[WC] BaPdGeSi2 (I4mm): E_f = -0.58 eV/atom